First-principles data

Q: What does PBE give for tetragonal zirconium oxide sulfide (remark: doubtful)?
A: The low-frequency dielectric constant is 23.1.